DFT results

Formula & Space group & System & Functional & Remark & Result \\
\hline
HF-induced splitting of Al(OH)2(H2O)-NH2 (AlN model cluster) at its Al–N bond under aqueous conditions & - & 3 further explicit waters, etchant at 1 mol/L, a path on which the metal first binds the new group & PBE0-D3(BJ)/SMD//B3LYP-D4 & this method missed its lab check; the change with temperature is unreliable; the metal has fewer neighbors than in many solids, so may react far more easily than its film; the metal may hold too few waters; ωB97M-V's barriers on metals are below measured ones & log10 k (Eyring, per bond, k in s⁻¹, 80 °C, 1 M etchant) 8.0 \\
ZnEt2 adsorbed on bare monoclinic WO3(001) & - & coverage 0.92 per nm², intact & r²SCAN+rVV10 & the gap nearly closes, so it's sensitive to the cell and method; at best metastable, as a reacted form is lower in r2SCAN+rVV10 & min. d(H–W), adsorbate H to surface W 2.30 angstrom; largest change in Zn-C bond length on adsorption 0.024 angstrom; largest change in C-H bond length on adsorption 0.013 angstrom \\
a-Ga-Zn-O (cation ratio Ga:Zn = 1:1) & - & nearest metal to an H on metal at an O vacancy holding one H (charge +1) & r²SCAN ΔSCF & not checked against measurements; a learned potential made the glass; without the cell's charged background, about 0.2 eV higher per unit of positive charge; some sites include a lasting rearrangement of the glass & average Zn 2p chemical shift at 10 zinc sites from the mean zinc binding energy in the defect-free film 0.32 eV; Zn 2p BE shift vs. the defect-free film's Zn mean (lowest of 10 Zn sites) -0.01 eV; shift in Zn 2p core-electron binding energy (ΔCEBE) from the Zn average of the film without defects, maximum of 10 zinc sites 0.68 eV \\
gas-phase dissociative electron attachment e⁻ + V(NHMe)4 → V(NHMe)3 + NHMe⁻ & - & - & PBE0-D3(BJ)//ωB97X-D3(BJ) & not checked against measurements & thermochemical reaction threshold ΔE(0 K) 2.79 eV \\
an adlayer of OH on Al/Ru-terminated RuAl(110) & - & 1.01 nm² cell & optB88-vdW//rev-vdW-DF2 & not checked against measurements & ΔEf per adsorbate at 1.0 nm^-2 vs. H2O(g) and H2(g), mean -0.87 eV; ΔEf per adsorbate at 3.9 nm^-2 vs. H2O(g) and H2(g), mean -0.88 eV; ΔEf per adsorbate at 5.9 nm^-2 vs. H2O(g) and H2(g), mean -0.87 eV; ΔEf per adsorbate at 7.9 nm^-2 vs. H2O(g) and H2(g), mean -0.81 eV; ΔEf per adsorbate at 9.9 nm^-2 vs. H2O(g) and H2(g), mean -0.78 eV \\
m-hafnium(IV) oxide & - & interstitial copper atom, charge +1, no free-carrier scattering, 1e20 defects/cm³, averaged over directions & HSE06 (partly with r²SCAN force constants) + T-matrix and Boltzmann transport & the same calculation in r2SCAN missed its lab check on dopants that give free carriers; the defect's scattering is probably a little low; the host's anharmonic force constants fit less well than usual; rough, as an atom is too loosely held to be harmonic & phonon thermal conductivity at 200 K 16.9 W/m-K; phonon thermal conductivity at 400 K 8.51 W/m-K; phonon thermal conductivity at 600 K 5.90 W/m-K \\
the reaction Ir(hfac)(CO)2* → Ir(CF3C(O)CC(CF3)O)(CO)2* + H* on Ir(111) precovered with 5.6 CO per nm² & - & 1.61 nm² cell, hfac: hexafluoroacetylacetonate & rev-vdW-DF2 & this method missed its lab check on clean surfaces' barriers & intrinsic activation energy of the surface step, from the adsorbed reactant 0.76 eV; transition-state energy referenced to the vapor-phase reactant -0.76 eV \\
quartz (silicon(IV) oxide) & P3_221, trigonal & mercury at the silicon position, charge +1, spin 3/2, about C1 symmetry, nucleus: O with 2 Si at 1.60 to 1.62 Å, 2.54 Å from the atom with the most spin & DD-PBE0 on HSE06 geometries & a lower, rearranged state exists; the ground state is unsure & a_iso(¹⁷O) -5.61 MHz; ¹⁷O anisotropic HFCC A_aniso (A∥ = A_iso + 2A_aniso) -1.51 MHz; ¹⁷O CQ -5.40 MHz; integrated spin magnetization in the atom's Voronoi volume 0.023 electrons \\
Al(N(CH3)2)(CH3) on Al-terminated D0_23 ZrAl3(110) & - & - & optB88-vdW//rev-vdW-DF2 & the same calculation in rev-vdW-DF2 missed its lab check & formation energy ΔEf with respect to solid aluminum and gaseous CH4, NH3 and H2 0.31 eV \\
diffusion of the interstitial O along the coincidence interface of Si-terminated CoSi2(111) with Ta-terminated WC-type TaN(0001) & - & matched at 7:12 surface cells, rotated by 10.9°, TaN strained by -2.2% and -2.2% & DFT (PBEsol) & the same calculation in r2SCAN missed its lab check; an idealized interface & migration barrier along [-101] 1.81 eV; migration barrier along [1-21] 1.81 eV; lowest activation energy for migration along the boundary minus that in the bulk 0.92 eV; migration barrier in the easiest direction minus the bulk's, plus the segregation energy -0.73 eV \\
silicon-doped γ-InSe, R3m, with Si substituting for 2% of the In atoms (3.4×10²⁰ /cm³) & - & bulk layered crystal, periodic array of neutral dopants, site beside 3 Se and 1 In (in its layer's lower half, along z), at the undoped r2SCAN+rVV10 lattice, site symmetry 3m, no spin-orbit coupling & LAK on r²SCAN+rVV10 geometries & the same calculation in HSE06 missed its lab check; another form is close in energy, and other methods may prefer it; the sampled k-points may miss some valleys & absorption-edge upshift ΔE (undoped host + jellium, same electron concentration n) 0.695 eV; m*_opt (undoped host + jellium, same electron concentration) 0.321 m₀; unscreened plasma energy Ep of the undoped host with an equal conduction-electron density on a uniform positive background 1.21 eV \\
In-Ga-Zn oxide (amorphous, 2:1:1 metal atomic ratio) & - & metal with a share of the trapped electrons at an O vacancy (charge 0) & HSE06 on r²SCAN geometries & such values missed their lab check; a learned potential made the glass; some sites may ionize in a larger cell & magnitude of the ⁶⁷Zn quadrupole coupling constant C_Q, averaged over 6 sites where the metal is Zn 23.2 MHz; ⁶⁷Zn NMR quadrupolar coupling magnitude abs(C_Q), lowest of 6 Zn sites 16.1 MHz; largest absolute ⁶⁷Zn NQCC (C_Q) of 6 sites with Zn in that position 45.9 MHz; standard deviation (1σ) of the magnitude of the ⁶⁷Zn quadrupolar coupling constant C_Q over 6 Zn sites 11.6 MHz; ⁷¹Ga nuclear quadrupole coupling constant C_Q (mean absolute value, 21 sites with Ga in that position) 20.2 MHz; magnitude of the weakest ⁷¹Ga NMR quadrupolar coupling C_Q among 21 such Ga sites 12.0 MHz \\
monoclinic ZrO2 & P21/c & Pb on Zr's site, net spin 0 μB at charge 0 and 1 μB at charge -1 & r²SCAN + one-dimensional multiphonon theory with HSE06 coupling & one charge is never the lowest (negative U); such values missed their lab check badly, and real capture can be far faster & direct multiphonon-emission cross section for conduction-band electron capture at 300 K, q = 0 1.8e-15 cm² \\
transition state for conversion of Si(CH3)3(NH2) and NH3 into Si(CH3)2(NH2)2 and CH4 by homogeneous vapor-phase protonolysis & - & singlet path & ωB97X-D3(BJ) & - & Si-C distance (breaking bond) 2.44 angstrom; Mayer bond order (MBO) of the Si–C bond being broken 0.54; H-N distance (breaking bond) 1.14 angstrom; Mayer bond order (MBO) of the H–N bond being broken 0.62; d(Si–N) of the forming bond 1.89 angstrom; Mayer bond order of the incipient Si···N bond 0.68 \\
tantalum(III) nitride & P-6m2, hexagonal & isolated 1.3 nm thick (0001) slab, 9 atomic layers, both faces Ta-terminated, with 6.7 Cl atoms/nm² adsorbed in an ordered layer on the top face, 300 K, current along [1-100] & PBEsol + non-self-consistent spin-orbit coupling on rescaled r²SCAN geometries & not checked against measurements; a slightly lower magnetic state may exist; the adsorbed atoms are so close that they probably repel and overlap; for the clean film: functionals differ widely on its moments & fraction of the adsorbate-free film's ballistic conductance along the same lattice direction 0.553 \\
β-Si3N4(10-10) with 4.5 NH2 and 4.5 NH per nm² & - & etch step (*N)2SiF2 + HF(g) + NH3(g) → (*N)SiF3 + *NH + NH3(g) (HF breaking the Si-N back bond, with NH3 as the proton's relay; once the site has reacted with 1 HF), 1.32 nm² cell & rev-vdW-DF2//r²SCAN+rVV10 & not checked against measurements; a proton is already shared or passed in the adsorbed state & combined adsorption energy of the two reactant molecules before reaction (negative = exothermic) -1.54 eV \\
carbon & Fd-3m, cubic & substitutional scandium, charge 0, spin 1/2, about Cs symmetry, nucleus: Sc with 12 C at 1.86 to 2.64 Å, part of the defect, 1.86 Å from the atom with the most spin & hybrid DFT (HSE06) & - & integrated spin magnetization in the atom's Voronoi volume 0.114 electrons; s-orbital spin population in the atom's PAW sphere -0.001 electrons; PAW-sphere p spin population of the atom 0.065 electrons; d-orbital spin population in the atom's PAW sphere 0.154 electrons \\
Zn_4/ML-MoSe2 (ML = monolayer) & - & lowest form found, unreacted with the surface & HSE06+D3(BJ)//r²SCAN+rVV10 & the same calculation in r2SCAN+rVV10 missed its lab check & energy gain per atom on clustering of isolated adatoms (positive if clustering is favorable) 0.07 eV; energy released per atom on forming the adsorbed cluster from free gas-phase atoms (positive if exothermic) 0.51 eV; energy to split into supported clusters of 2 and 2 atoms 0.49 eV \\
In-Ga-Zn oxide (amorphous, 1:3:2 metal atomic ratio) & - & O atom (bonded to 2 Ga and 1 Zn; 3.63 Å from the defect) at an O vacancy holding one H (charge +1; as H on metal; the missing O was bonded to 2 Ga and 1 Zn; nearest metals Ga at 1.8 Å, Zn at 2.0 Å, Ga at 2.8 Å, Zn at 3.3 Å and Ga at 3.5 Å) & DFT (r2SCAN) & such values missed their lab check; a learned potential made the glass; includes a lasting rearrangement of the glass & ¹⁷O NMR quadrupolar coupling parameter C_Q 5.71 MHz; quadrupolar asymmetry 0.52 \\
Ag-for-Ti substitution at one site 0.2 Å below the TiN(100) surface & - & Ag relaxes off the site & rev-vdW-DF2 & - & Ag height above the topmost atoms of the clean surface 0.80 angstrom; deviation of the silver atom from the regular lattice position 0.97 angstrom; nearest-neighbor Ag–N distance 2.37 angstrom; Bader charge of the silver atom 0.48 e; maximum displacement of the host atoms 0.11 angstrom \\
In-Ga-Zn oxide (amorphous, 1:1:2 metal atomic ratio) & - & O atom (bonded to 1 In and 2 Ga; 3.03 Å from the defect) at an O vacancy holding one H (charge +1; as H on metal; the missing O was bonded to 2 Ga and 1 Zn; nearest metals Ga at 1.7 Å, Zn at 2.1 Å, Ga at 2.4 Å, Zn at 3.5 Å and Zn at 3.6 Å) & DFT (r2SCAN) & such values missed their lab check; a learned potential made the glass & ¹⁷O NMR quadrupolar coupling parameter C_Q 5.13 MHz; quadrupolar asymmetry 0.33 \\
reaction Ti(N(CH3)2)4* + H* → Ti(N(CH3)2)3* + HN(CH3)2* on Si/Ti-terminated Ti5Si3(0001) & - & - & RPBE//rev-vdW-DF2 & this method puts whole depositions too far uphill; the program warned about an electronic state & reaction energy with each species adsorbed separately 0.08 eV \\
W substituting for Cu at the (112)[1-10] symmetric tilt grain boundary in θ-CuAl2 & - & 1.21 solute atoms per nm² & DFT (r2SCAN) & may include another fault beside the boundary; a lower structure may exist & nearest-neighbor W-Al distance (shortest) 2.57 angstrom; nearest-neighbor W-Cu distance (shortest) 2.65 angstrom; dilation normal to the GB plane relative to the clean GB 0.06 angstrom \\
F-terminated Si(100)-(2×1), one F per dimer atom & - & etch step F(g) → F (on the site's own Ge), with the surface's Si-Si and Ge-F parted, and Si-F formed (the first reaction of F• near the Ge-Si back bond of (*Si)GeF3; once the site has reacted with 2 F2; Ge in place of the reacting Si atom), 1.18 nm² cell & r²SCAN+rVV10 & not checked against measurements & reaction energy from the separated reactants to the product -3.63 eV \\
a-Ga-Zn-O (cation ratio Ga:Zn = 1:5) & - & Ga atom (bonded to 4 O; 2.54 Å from the defect) at an O vacancy with one H 2.4 Å away (charge -1; as H on metal; the missing O was bonded to 4 Zn; the metals nearest to the vacant site are Zn at 1.6 Å, Zn at 1.6 Å, Zn at 1.8 Å, Zn at 2.3 Å and Zn at 3.2 Å) & DFT (r2SCAN) & not checked against measurements; a learned potential made the glass; the structure isn't a minimum in HSE06; it may ionize in a larger cell; metals trap two of the electrons, and in HSE06 such forms are almost never as stable as charge +1; without the cell's charged background, about 0.2 eV higher per unit of positive charge; with the core hole its sign may differ & initial-state ΔBE(Ga 1s) vs. the Ga mean in the defect-free film 0.10 eV; Ga 1s binding energy shift in the initial-state approximation, relative to the same atom without the defect -0.19 eV \\
bixbyite diindium trioxide & - & selenium at the oxygen position, charge +1, spin 1/2, about C1 symmetry, nucleus: In with 5 O at 2.09 to 2.24 Å and 1 Se at 2.90 Å, 2.9 Å from the atom with the most spin & DD-PBE0 on HSE06 geometries & this charge is never the stable one & integrated spin magnetization in the atom's Voronoi volume 0.033 electrons \\
InAs (F-43m) with Cl on 6.25% of the As sites (1.1×10²¹ cm⁻³) & - & periodic array of neutral dopants, at the undoped r2SCAN+rVV10 lattice, site symmetry mm2, no spin-orbit coupling & DFT (r2SCAN) & not checked against measurements; the host is distorted throughout the cell; the conduction band edge is ill-defined & energy shift on doping of the lowest component of the split conduction band minimum -1.943 eV; spectral weight of the lowest sublevel of the split CBM 7 %; doping-induced shift of the second-lowest level of the split conduction band edge -0.749 eV; spectral weight of the second-lowest sublevel of the split CBM 23 %; change in energy on doping of the third-lowest component of the split conduction band edge -0.118 eV; weight of the third-lowest level split from the CBM 8 % \\
the aqueous oxidation of the Si-H bond of SiH3-H by H2SO5 & - & 3 further explicit waters, etchant at 1 mol/L, its parts already together, one-step oxidation & ωB97M-V/SMD//B3LYP-D4 & this method missed its lab check; the change with temperature is unreliable; B3LYP-D4 and ωB97M-V disagree, so the saddle may be misplaced; probably too high, as this functional overestimates saddles with a long O-O bond & ΔG‡(80 °C, largest rise from reactants or any earlier minimum) 161.3 kJ mol⁻¹; log10(k_Eyring/s⁻¹) per bond at 80 °C with 1 mol/L pre-associated etchant -11.0; ΔG‡(130 °C, largest rise from reactants or any earlier minimum) 167.9 kJ mol⁻¹; log10(k_Eyring/s⁻¹) per bond at 130 °C with 1 mol/L pre-associated etchant -8.8 \\
Cl on O's site in amorphous In-Ga-Zn oxide (In:Ga:Zn = 5:1:3) & - & at an O site originally bonded to Zn at 2.10 Å, In at 2.10 Å, In at 2.12 Å, In at 2.33 Å & DFT (r2SCAN) & a learned potential made the glass; not checked against measurements; one site in one model; includes a lasting rearrangement of the glass & Fermi level, counted upwards from the conduction band minimum, at which the ion takes two electrons and parts into a neutral O vacancy and a distant ion (charge +1) 1.15 eV \\
wurtzite gallium mononitride & - & beryllium–calcium defect pair (Be_i–Ca_Ga), charge +1, C1 but nearly Cs symmetry, local vibrational mode: the highest of 9 found about its light atoms, mainly a stretch of N-Be & PBEsol at r²SCAN's lattice & further local modes may be missing & harmonic vibrational frequency 977 cm⁻¹ \\
hafnium zirconate & Pc, monoclinic & tungsten–carbon defect pair (W_Hf–C_O), polar orthorhombic phase, Hf and Zr in alternate (001) planes, charge -1, spin 1/2, on the O site with 1 Hf and 2 Zr at a mean 2.11 Å, about C1 symmetry, nucleus: O with 1 W at 2.02 Å, 1 Zr at 2.15 Å and 1 Hf at 2.16 Å, 2.02 Å from the atom with the most spin & hybrid DFT (HSE06) & - & principal component of A(¹⁷O) with the smallest absolute value 5.54 MHz; ¹⁷O HFC principal value Aii (second largest in magnitude) 7.00 MHz; ¹⁷O HFC principal value Aii (greatest in magnitude) -8.79 MHz; core-polarization contribution to the ¹⁷O isotropic hyperfine coupling constant 2.59 MHz \\
a-In-Zn-O (cation ratio In:Zn = 2:1) & - & O atom (bonded to 2 In and 2 Zn; 2.95 Å from the defect) at an O vacancy (charge +2; the missing O was bonded to 4 In and 1 Zn; nearest metals Zn at 2.3 Å, In at 2.4 Å, In at 2.4 Å, In at 2.5 Å and In at 2.8 Å) & HSE06 on r²SCAN geometries & such values missed their lab check; a learned potential made the glass; includes a lasting rearrangement of the glass; the sign means little, as η is near 1 & ¹⁷O NMR quadrupolar coupling parameter C_Q -2.20 MHz \\